Computed values

Compound, Space group, Case, Theory, Remark, Mean distance between the dopant and its 4 nearest neighbours [Å]
GdNbO4, C2/c, "Ru substituting for Nb, 1 in 4", PBEsol, "doubtful: a missing or small moment may come from starting with too little spin, or none", 1.865
chalcopyrite CuGaS2, -, "point defect Rh_Ga, 1 in 8", r2SCAN, doubtful: two programs disagree under PBEsol, 2.287